Within DFT-PBEsol, rhombohedral lutetium scandium oxide (LuScO$_3$) in No. 160 (+1.5% uniaxial strain parallel to [0001]) is found to have a strain energy E$_s$ of 1.365 meV/atom and a tension-positive uniaxial stress of 2.481 GPa.